{"formula": "bimolecular gas-phase exchange In(CH₃)₃ + SiH₂Cl₂ → In(CH₃)₂Cl + SiH₂ClCH₃", "xc": "PW6B95-D3(BJ)//ωB97X-D3(BJ)", "remark": "not checked against measurements", "activation enthalpy at 298 K (from separated reactants, singlet path) [kJ/mol]": 64.1}
{"formula": "lone aluminum (Al) atom on free-standing pristine monolayer 1H-WSe₂, lattice stretched 4% in both in-plane directions", "xc": "r²SCAN+rVV10", "remark": "not checked against measurements", "barrier to pass through the sheet from where it lands [eV]": 1.49, "barrier to pass through the sheet from its deepest site [eV]": 1.67}
{"formula": "the gas-phase reaction cyclo[CH2CHCHCH2CHCHCHCH] → cyclo[CCCH2CHCHCH2CHCH] + H2", "xc": "optB88-vdW//PBE0-D3(BJ)", "remark": "not checked against measurements", "reaction enthalpy at 298 K [kJ/mol]": 205.8}
{"formula": "clean W(110) surface after uptake of 10.6 F atoms/nm²", "case": "reaction 1/2 F2(g) → F(surface), lateral cell area of 0.85 nm²", "xc": "rev-vdW-DF2//r²SCAN+rVV10", "remark": "r2SCAN+rVV10 missed its lab check", "mean reaction energy (from zero up to this coverage) [eV]": -3.93, "mean reaction energy (from 7.1 per nm² up to this coverage) [eV]": -3.86}
{"formula": "ZnInGaO4", "sg": "R3m", "case": "Y on Zn's site, ordered model, charge +1, no free-carrier scattering, 1e20 defects/cm³, averaged over directions", "xc": "r²SCAN + T-matrix and Boltzmann transport", "remark": "this method missed its lab check on dopants that give free carriers; the defect's scattering is probably a little low; the real, disordered material conducts heat much less well", "lattice thermal conductivity at 200 K [W/(m K)]": 32.5, "lattice thermal conductivity at 400 K [W/(m K)]": 14.8, "lattice thermal conductivity at 600 K [W/(m K)]": 9.75}
{"formula": "bare amorphous HfO2", "case": "inhibitor layer of (dimethylamino)trimethylsilane (bound by SiMe3(NMe2) → SiC3H9* + C2H6N*), 1.19 nm² cell", "xc": "ωB97M-V//r²SCAN+rVV10", "remark": "r2SCAN+rVV10 missed its lab check on layers' densities and losses; one more molecule would fit; one patch of a glass that a learned potential made; sensitive to the site", "reaction energy per added molecule (from 0 to 0.8 per nm²) [eV]": -2.26, "reaction energy per added molecule (from 0.8 to 1.7 per nm²) [eV]": -1.36}
{"formula": "Σ57 (445)[1-10] symmetric tilt grain boundary in CsCl-type RuAl", "xc": "PBEsol + Landauer transport", "remark": "the same calculation in r2SCAN missed its lab check on pure metals' clean boundaries", "specific resistance [fΩ m²]": 1.32, "mean electron reflection probability [%]": 64.6, "Landauer conductance per area [×10¹⁵ S/m²]": 0.4907}
{"formula": "gas-phase dissociative ionization e⁻ + Te(SiMe3)Cl → Te(SiMe3)⁺ + Cl + 2 e⁻", "xc": "PBE0-D3(BJ)//ωB97X-D3(BJ)", "remark": "not checked against measurements", "thermochemical threshold energy at 0 K [eV]": 10.51}
{"formula": "CH₃C(C)C(CH)CH₃ adsorbed on the Ru(0001) surface", "xc": "RPBE//rev-vdW-DF2", "remark": "the same calculation in rev-vdW-DF2 missed its lab check", "formation energy (against CH4(g) and H2(g)) [eV]": 5.99}
{"formula": "wz-GaN with a cation-site In concentration of 50%", "case": "σ = 0, single SQS configuration, Ga₂₄In₂₄N₄₈", "xc": "PBEsol", "remark": "not checked against measurements; the gap is narrow, which makes responses unsure", "static permittivity perpendicular to c (at fixed strain)": 12.54, "static permittivity along c (at fixed strain)": 13.86}
{"formula": "hexagonal Al₅W", "sg": "P6₃22", "case": "randomly located aluminum vacancy defects (V_Al), 6.2 defects per 100 lattice sites, i.e. 8% of the Al sublattice", "xc": "PBEsol", "remark": "many defects may have changed form on relaxing", "density [g/cm³]": 5.75, "volume change from the perfect crystal with as many sites (uncertain by 0.5 points or more) [%]": -1.8}
{"formula": "reaction Mo((CH3)3CN)2(N(CH3)2)2* → Mo((CH3)3CN)2(N(CH3)2)* + N(CH3)2* on Si-terminated hexagonal MoSi2(10-11)", "xc": "rev-vdW-DF2", "remark": "this method missed its lab check", "activation barrier from the adsorbed reactant [eV]": 0.09, "energy of the transition state relative to the gas-phase reactant [eV]": -2.25}
{"formula": "alpha-cristobalite SiO₂ (101) surface, single silanol coverage 4.9 /nm²", "case": "reaction O-Hf(C5H5)(NMe2)2* + H2 → O-HfH(C5H5)(NMe2)* + HNMe2 (co-reactant's ligand exchange; following O-H* + HfCp(NMe2)3 → O-Hf(C5H5)(NMe2)2* + HNMe2; the grafted Hf is bonded to one O of the surface), 1.63 nm² slab cell", "xc": "r²SCAN+rVV10", "remark": "this method missed its lab check on barriers; a lower path may exist; other bonds change too", "reverse barrier (from the adsorbed products) [eV]": 0.93, "overall barrier (largest rise from any state to a later one, desorption included) [eV]": 1.10}
{"formula": "Mo at the Σ9 (221)[1-10] symmetric tilt grain boundary in fcc Cu", "case": "one solute atom per 0.77 nm²", "xc": "PBEsol", "remark": "only its sign in r2SCAN was checked against measurements", "Rice-Wang change in the work of separation per solute atom (negative if embrittling) (solute left where the cleavage finds it) [eV]": 0.75}
{"formula": "OH⁻ + Ge DEA channel of gaseous Ge(OH)", "xc": "CCSD(T)//ωB97X-D3(BJ)", "remark": "not checked against measurements; an atom's spin-orbit lowering may be too small", "thermochemical threshold energy at 0 K [eV]": 2.43}
{"formula": "tetragonal Ta₅Ge₃", "sg": "I4/mcm", "case": "after r2SCAN structural relaxation", "xc": "HSE06", "mean Fermi velocity [×10⁵ m/s]": 4.14}
{"formula": "tetragonal BaTiO3", "sg": "P4mm", "case": "interstitial Ru", "xc": "HSE06", "remark": "the perfect host is probably unstable at 0 K", "distance from the Ru atom to its nearest neighbour, O (charge +4) [Å]": 1.89, "distance from the Ru atom to its nearest neighbour, O (charge +3) [Å]": 1.92, "distance from the Ru atom to its nearest neighbour, O (charge +2) [Å]": 2.02, "distance from the Ru atom to its nearest neighbour, O (charge +1) [Å]": 2.08, "distance from the Ru atom to its nearest neighbour, O (charge 0) [Å]": 2.08}
{"formula": "gas-phase reaction SiCl3OC(CH3)(CHC(CH3)(O)) → SiCl3OC(CH3)(CHC(CH2)(O)) + H", "xc": "ωB97M-V//PBE0-D3(BJ)", "remark": "not checked against measurements", "reaction enthalpy at 298 K [kJ/mol]": 385.1}
{"formula": "a-InGaZnO (In:Ga:Zn = 2:1:2)", "case": "Zn atom (bonded to 3 O and 1 H; to 4 O without the defect; 1.72 Å from the defect) at an O vacancy holding one H (charge +1; as H on metal; the missing O was bonded to 2 In and 2 Zn; nearest metals Zn at 1.8 Å, Zn at 1.9 Å, In at 2.2 Å, In at 2.6 Å and Ga at 3.4 Å)", "xc": "r2SCAN", "remark": "not checked against measurements; a learned potential made the glass; without the cell's charged background, about 0.2 eV higher per unit of positive charge; with the core hole its sign may differ", "initial-state Zn 1s binding-energy shift (relative to its element's mean in the defect-free film) [eV]": 1.15, "initial-state Zn 1s binding-energy shift (relative to the same atom without the defect) [eV]": 0.64}
{"formula": "otherwise hydrogen-terminated 4H-SiC(0001) surface with steps one bilayer high", "case": "reaction GeH4(g) → GeH3* + H* (dissociative adsorption; GeH3 goes to the C atom and H to the Si atom) at an atom of a step's edge and a top atom bonded to it (bare C and bare Si), 2.62 nm² slab cell", "xc": "r²SCAN+rVV10", "Ge-C distance at the transition state (a bond that the reaction forms) [Å]": 2.76, "H-Si distance at the transition state (a bond that the reaction forms) [Å]": 1.65, "Ge-H distance at the transition state (a bond that the reaction breaks) [Å]": 1.76, "lower bound on the transition state's imaginary frequency [cm-1]": 188}
{"formula": "single Na atom on free-standing ML 1H-MoTe₂ with one empty Te column", "case": "at the saddle point for penetration through the sheet", "xc": "r²SCAN+rVV10", "deformation energy of the sheet [eV]": 1.74}
{"formula": "amorphous TiO2 with 4.1 OH per nm²", "case": "reaction C4H10O3P* + H2O → BuPO3H2 + OH* at a full inhibitor layer of butylphosphonic acid (bound by BuPO3H2 + OH* → PC4H10O3* + H2O; 3.4 per nm²), 1.46 nm² cell, gas at 10 Pa", "xc": "transition-state theory on ωB97M-V//r²SCAN+rVV10", "remark": "r2SCAN+rVV10 missed its lab check on layers' densities and losses; an unconfirmed saddle; one patch of a glass that a learned potential made; the loss may only thin the layer; the products lie above the transition state; the saddle covers only an earlier part of the step; the saddle covers only part of the step; the top comes before the co-reactant splits; with estimated vibrations", "log10 of the net rate per site in s⁻¹, ignoring competing reactions (150 °C)": -13.0, "log10 of the net rate per site in s⁻¹, ignoring competing reactions (250 °C)": -10.2, "log10 of the net rate per site in s⁻¹, ignoring competing reactions (350 °C)": -8.2, "log10 of the net rate per site in s⁻¹, ignoring competing reactions (450 °C)": -6.8}
{"formula": "F₂ on (2×1) Si₀.₅Ge₀.₅(100) with the dimer dangling bonds saturated by hydrogen, one H per dimer atom", "case": "coverage 0.82 per nm², reacted: split into 2 × F (on Si), 1 F-F bond opened", "xc": "RPBE-D3//r²SCAN+rVV10", "remark": "not checked against measurements; one random arrangement of the alloy", "reactive adsorption energy from the gas (negative if exothermic) [eV]": -7.47}
{"formula": "Al substituting for Ga, with H added, near the a-Al₂O₃/a-InGaZnO₄ interface", "case": "6.3 Å from interface 1 on the amorphous InGaZnO₄ side", "xc": "r2SCAN", "remark": "one site in one model; includes a wider rearrangement of the stack; not checked against measurements", "binding energy (positive if bound) relative to interstitial H 4.7 Å into the amorphous InGaZnO4 (Fermi level at the VBM of amorphous InGaZnO4) [eV]": -0.08, "binding energy (positive if bound) relative to interstitial H 4.7 Å into the amorphous InGaZnO4 (Fermi level at mid-gap of amorphous InGaZnO4) [eV]": -0.08, "binding energy (positive if bound) relative to interstitial H 4.7 Å into the amorphous InGaZnO4 (Fermi level at the CBM of amorphous InGaZnO4) [eV]": -0.08}
{"formula": "gaseous TaF5(CO)", "case": "name: carbonylpentafluorotantalum", "xc": "ωB97X-D3(BJ)", "largest F-Ta-F angle [degrees]": 158}
{"formula": "the second transition state in the aqueous cleavage of the Si-O bond of SiH-O at a corner of the cage Si4O6, whose other corners bear H (a cluster model of hydrogen silsesquioxane) by HF", "case": "3 further explicit waters, etchant at 1 mol/L, associative path; at this point: Si-O breaks and 2 H transfers", "xc": "ωB97M-V/SMD//B3LYP-D4", "Si-O Wiberg bond order (bond to the leaving group)": 0.44, "intrinsic atomic orbital charge on the central Si [e]": 1.65, "intrinsic atomic orbital charge on the leaving O [e]": -1.01}
{"formula": "ionizing electron–Mo(CO)₂(NH₃) collision producing Mo(CO)₂ + NH₃⁺ + 2e in the gas phase", "xc": "CCSD(T)//ωB97X-D3(BJ)", "remark": "not checked against measurements; some of this molecule's thresholds have a large triples correction; a ground state's spin is unsure", "thermochemical threshold energy at 0 K [eV]": 11.52}
{"formula": "sphalerite-type Al₀.₈₃Sc₀.₁₇N with Lu occupying 4.17% of the cation sublattice", "case": "σ = 0, single SQS configuration, Al₃₈Sc₈Lu₂N₄₈", "xc": "PBEsol", "remark": "not checked against measurements", "energy relative to the wurtzite phase [meV per formula unit]": 77.0}
{"formula": "[Fe(H₂O)₆]^3+ + C₃H₆NO₂^- <=> [Fe(C₃H₇NO₂)(OH)(H₂O)₄]^2+ + H₂O (aqueous)", "case": "ligand, in any protonation state: L-alaninate", "xc": "PBE0-D3(BJ)/SMD//B3LYP-D4 with 12 explicit outer waters", "remark": "the same calculation in ωB97M-V/SMD missed its lab check; the method's mean absolute error on like measurements is 2.2 log units", "log10 of the binding constant at 25 °C": 9.6}
{"formula": "the gas-phase ion-pair formation e⁻ + SiOF → SiO⁺ + F⁻ + e⁻", "xc": "r²SCAN-D4//ωB97X-D3(BJ)", "remark": "not checked against measurements", "thermochemical threshold energy at 0 K [eV]": 11.94}
{"formula": "F on O's site in amorphous In-Ga-Zn oxide (In:Ga:Zn = 1:1:4)", "case": "charge -1, as a fluoride ion, with two electrons trapped near it, with F bonded to Zn at 2.02 Å, Zn at 2.05 Å, Zn at 2.31 Å, In at 2.32 Å", "xc": "r2SCAN", "remark": "a learned potential made the glass; in a larger cell the conduction band may take its electrons", "highest harmonic wavenumber of the defect's atoms, with the host held [cm-1]": 356, "Bader charge of that F [e]": -0.81}
{"formula": "MgRh6P4", "sg": "P-6m2", "case": "r2SCAN structure", "xc": "r²SCAN + Boltzmann transport with a constant mean free path", "remark": "this method missed its lab check; the mean Hall coefficient's sign depends on the scattering that is assumed; the bands' parts of the mean Hall coefficient nearly cancel, so unequal scattering could change even its sign", "ordinary weak-field Hall coefficient at 295 K (negative if electron-like) (field along a) [×10⁻¹⁰ m³/C]": -3.40, "ordinary weak-field Hall coefficient at 295 K (negative if electron-like) (field along c) [×10⁻¹⁰ m³/C]": 7.70, "ordinary weak-field Hall coefficient at 295 K (negative if electron-like) (averaged over directions) [×10⁻¹⁰ m³/C]": 0.300}